Simulation summary

At the r²SCAN on r²SCAN+rVV10 geometries level, Y in place of Hf paired with a vacancy of O at the 180° domain wall on (010) in polar orthorhombic (Pca21) HfO2 (with the tetragonal pattern kept and the polar layers in register, charge +1, defect at (0, 0, 0) and (0.25, -0.25, -0.25) of the non-polar parent's cell, 3-fold O site, one defect per 53 Å² of wall, wall moving with oxygen staying in its cation tetrahedron) (remark: not checked against measurements) shows a domain-wall motion barrier without the defect, for the same wall area of 0.282 eV. According to HSE06 ΔSCF on r²SCAN+rVV10 geometries, a C atom (in C2H5Zn; bonded to 3 H and C) of reacted ZnEt2 (split into C2H5Zn (on N and Si) and C2H5 (on Si)) on pristine (0001) facet of β-phase Si3N4 (adsorption density 0.67 nm⁻²) (remark: its lab check passed, but had no case like this; the surface is metastable, as it has a lower form; other products may be lower) has a C 1s core ionization energy (relative to the vacuum level of the surface with no adsorbate, calibrated using one experimental peak) of 290.30 eV. According to r²SCAN-D4//ωB97X-D3(BJ), the gas-phase ion-pair formation e⁻ + Si(iPr)4 → Si(iPr)3⁺ + iPr⁻ + e⁻ (remark: not checked against measurements) has a reaction threshold energy from thermochemistry at 0 K of 9.44 eV. According to r²SCAN on HSE06 geometries, a vacancy of C next to interstitial H in C [Fd-3m] (charge -1, spin 1, about C3v symmetry, nucleus: C with 4 C at 1.50 to 1.55 Å, 1.5 Å from the atom with the most spin, mean of 6 alike) has a N↑ − N↓ in the atom's Voronoi cell of 0.002 electrons. According to LAK on r²SCAN geometries, an O atom (bonded to 3 In and 1 Zn; 3.69 Å from the defect) at interstitial H (charge -1; as H on metal; nearest metals Zn at 1.8 Å, In at 2.0 Å, Zn at 2.1 Å, Ga at 3.1 Å and Ga at 3.4 Å) in a-InGaZnO4 (cooling rate 3 K/ps) (remark: such values missed their lab check; a learned potential made the glass; usually not the lowest form at this charge; includes a lasting rearrangement of the glass) has a C_Q (e²qQ/h) of ¹⁷O of 2.34 MHz. According to rev-vdW-DF2, SiCl4(ads) on CoSi(100) with Co/Si termination has a ΔE_ZPE upon adsorption of 0.02 eV, a sum of net atomic Bader charges over the adsorbate of -0.03 e, an adsorption-induced work function change at a coverage of one adsorbate per 1.17 nm² of -0.42 eV and a maximum harmonic vibrational wavenumber of the adsorbate of 596 1/cm. According to HSE06 ΔSCF on r²SCAN+rVV10 geometries, an O atom (in C5HF6O2; bonded to C, and to Al of the surface; one of 2 alike) of reacted hexafluoroacetylacetone (enol) (split into C5HF6O2 (on Al) and H (on O)) on bare alpha-Al2O3 (0001) (adsorption density 0.73 nm⁻²) (remark: its lab check passed, but had no case like this; other products may be lower; less sure, as electrons probably drifted into a level that the hole pulls down) has an O 1s core ionization energy (relative to the vacuum level of the surface with no adsorbate, calibrated using one experimental peak) of 538.45 eV and an O 1s core-level shift with respect to the substrate line of 3.21 eV. At the HSE level, an unsaturated As bond with As, Ga and In back-bonds, one each, near the interface of Al2O3 on As-terminated In0.5Ga0.5As(001) (1.4 Å into the In0.5Ga0.5As from interface 2, the lower As-terminated (001) face of In0.5Ga0.5As against Al2O3, total charge 0, reaction: among the atoms of As• + HF, a step that breaks As-H and forms As-H) (remark: one path at one site in one model; a more direct path may be much lower; the dangling bond's spin starts on another atom; more than one step, with one saddle converged; not checked against measurements) shows an ETS relative to neutral DB + HF(g) of 0.85 eV. According to r²SCAN ΔSCF on r²SCAN+rVV10 geometries, a C atom (bonded to 3 H and C) of intact adsorbed BuOH on p(2×1)-O/Mo(110) (0.5 ML, threefold hollow) (adsorption density 0.89 nm⁻²) (remark: not checked against measurements) has an initial-state part of the C 1s shift (relative to C bonded to 3 H and C in gaseous BuOH, after adding the adsorbate-free surface's work function) of 0.95 eV. At the B2GP-PLYP-D3(BJ)//ωB97X-D3(BJ) level, the electron-impact fragmentation of CF2ClCF2Cl gas into the cation CF2ClCF2⁺ and the atomic anion Cl⁻ (parent molecule: 1,2-dichlorotetrafluoroethane) (remark: not checked against measurements) shows a reaction threshold energy from thermochemistry at 0 K of 8.91 eV. At the DFT-LDA level, La-doped polar orthorhombic Hf0.5Zr0.5O2 (Pca2₁) with La on 6.25% of cation sites and charge-compensating vacancies on 1.56% of O sites (Hf15Zr15La2O63 SQS supercell, one configuration, matched to the polar phase's (001) plane at -1% biaxial strain, own lowest-energy orientation) (remark: not checked against measurements) shows a shortest lattice parameter of the pseudocubic cell of 4.972 Å, a bpc (apc ≤ bpc ≤ cpc) of 5.096 Å and a pseudocubic long-axis length of 5.173 Å. According to r²SCAN+rVV10, monolayer GeSe in the SnS structure (at +4% strain along the armchair axis with the other axis held, in a form with no polar shift, on the polar form's lattice) (remark: not checked against measurements) has a total energy with respect to the polar structure of 779.17 meV per 4-atom cell. At the B2GP-PLYP-D3(BJ)//ωB97X-D3(BJ) level, the reaction CHF=CH(g) + e⁻ → C2H2(g) + F⁺(g) + 2e⁻ (parent molecule: 2-fluorovinyl radical) (remark: not checked against measurements) shows a reaction threshold energy from thermochemistry at 0 K of 19.22 eV. According to r²SCAN+rVV10, the reaction MoCl5 → MoCl4* + Cl* at a full inhibitor layer of butylphosphonic acid (bound by BuPO3H2 + OH* → PC4H10O3* + H2O; 3.3 per nm²) on OH-terminated amorphous HfO2 (6.7 OH nm⁻²) (1.19 nm² supercell) (remark: an unconfirmed saddle; one patch of a glass that a learned potential made) has an interatomic distance between the reacting molybdenum and oxygen atoms at the transition state of 2.00 Å, an interatomic distance between the reacting chlorine and hafnium atoms at the transition state of 3.16 Å and an interatomic distance between the reacting molybdenum and chlorine atoms at the transition state of 2.55 Å. At the LAK on r²SCAN geometries level, the 84 O atoms in amorphous 1:3:6 indium-gallium-zinc oxide (sample 1, generated by quenching, no defect introduced) (remark: such values missed their lab check; a learned potential made the glass) shows a mean absolute C_Q(¹⁷O) (all sites) of 3.41 MHz, a mean absolute ¹⁷O C_Q of the 34 OM3 sites (M = metal) of 4.52 MHz and a mean absolute ¹⁷O C_Q of the 49 OM4 sites (M = metal) of 2.61 MHz. At the r²SCAN level, a Ga atom (with a share of the trapped electrons; neighbours O at 1.88, 1.89 and 1.90 Å; nearest metal Ga at 2.56 Å; 1.6 Å from the defect) at an O vacancy (charge 0; the missing O was bonded to 2 Ga and 1 Zn; nearest metals Ga at 1.6 Å, Ga at 1.6 Å, Zn at 2.9 Å, Zn at 3.4 Å and Zn at 3.4 Å) in a-GaZnO (Ga:Zn = 1:2) (remark: a learned potential made the glass; includes a lasting rearrangement of the glass) shows a number of s electrons gained within the atom's sphere on introducing the defect of 0.09. According to PBEsol + Boltzmann transport with a constant mean free path, orthorhombic NbPRu [Pnma] (r2SCAN-relaxed structure, b < a < c) (remark: the same calculation in r2SCAN missed its lab check; so anisotropic that a polycrystal's value can lie far from the mean) has an ordinary RH (B ∥ a, B → 0, 295 K) of 10.1 ×10⁻¹⁰ m³/C, a weak-field ordinary Hall coefficient at 295 K with the magnetic field along the b axis of -6.38 ×10⁻¹⁰ m³/C, an ordinary weak-field Hall coefficient at 295 K with the field along the c axis (negative for electron-like carriers) of -7.38 ×10⁻¹⁰ m³/C and an orientationally averaged weak-field ordinary Hall coefficient at 295 K of -1.22 ×10⁻¹⁰ m³/C. At the harmonic transition-state theory on RPBE//rev-vdW-DF2 level, the reaction H2* + Cl* → HCl* + H* on Si-terminated ZrSi2(021) (axes c < a < b) shows a log₁₀(k1/s⁻¹), forward step, per site with θ = 1 for each adsorbed reactant, T = 200 °C of 0.3, a log₁₀(k1/s⁻¹), forward step, per site with θ = 1 for each adsorbed reactant, T = 300 °C of 2.6, a log₁₀(k1/s⁻¹), forward step, per site with θ = 1 for each adsorbed reactant, T = 400 °C of 4.2 and a log10 of the site-normalized backward rate constant in s⁻¹ at unit coverages, 300 °C of 9.7. According to rev-vdW-DF2, the reaction Ti(NH2)CpCl2* → Ti(NH2)CpCl* + Cl* on N/Ti-terminated TiN(100) has a transition-state Ti–Cl bond length for the bond being broken of 3.28 Å, a magnitude of the imaginary frequency at the transition state in the rigid-slab approximation of 55 1/cm, a net Bader charge of the adsorbate at the transition state of -0.73 e and a ZPE(TS) − ZPE(reactant state) of -0.02 eV. At the r²SCAN on r²SCAN+rVV10 geometries level, a Ga atom (bonded to 3 Cl, and to O of the surface) of intact adsorbed GaCl3 on amorphous SiO2 with a surface OH density of 4.1 nm⁻² (adsorption density 0.69 nm⁻²) (remark: one small patch, and a learned potential made the glass; the surface is metastable, as it has a lower form) shows an atoms-in-molecules (AIM) charge on Ga in the ground state of 1.67 e, a final-state partial charge on Ga from Bader analysis, including the charge of the core hole of 1.99 e and an adsorbate Bader electron gain in the core-hole state (overstates charge transfer) of 0.13. At the LAK on r²SCAN geometries level, an O atom (bonded to 1 In and 2 Ga; 3.71 Å from the defect) at an O vacancy (charge 0; the missing O was bonded to 1 In and 2 Ga; nearest metals In at 1.4 Å, Ga at 2.0 Å, Ga at 2.5 Å, Zn at 3.5 Å and Ga at 3.5 Å) in amorphous 2:3:1 indium-gallium-zinc oxide (remark: such values missed their lab check; a learned potential made the glass) shows a C_Q (e²qQ/h) of ¹⁷O of 3.33 MHz. According to r²SCAN+rVV10, the reaction Si-O + H2O → Si-OH + H-O of one molecule with one Si-O bond in amorphous organosilica (SiCOH) with a quarter of its siloxane linkages replaced by Si-CH2-Si (represented by Si32C16O48H32) (for one 1.63 Å Si–O bond selected for low transition-state energy, attacked Si coordinated by 3 O and 1 C, leaving O by 2 Si, Si–O–Si angle 138°) (remark: barely checked against measurements; the glass is a bond-switching model; probably about 0.2 eV too low, to judge by coupled cluster on molecules; the highest of 2 saddles) has a reaction barrier measured from the free molecule and the empty glass of 0.74 eV and a ΔE‡ relative to the molecule's lowest minimum beside the bond of 1.27 eV. At the r²SCAN-D4//ωB97X-D3(BJ) level, gaseous RhF2⁺ (triplet, cation of: rhodium difluoride) shows an electronic spin-state splitting E_quintet − E_triplet of 0.16 eV. According to rev-vdW-DF2, CNH on (010)-oriented ScSi with a mixed Sc/Si terminating layer (crystal axes chosen so that c < a < b) has a sum of net atomic Bader charges over the adsorbate of -2.03 e, an adsorption-induced work function change at a coverage of one adsorbate per 1.16 nm² of 0.07 eV and a maximum harmonic vibrational wavenumber of the adsorbate of 3335 1/cm.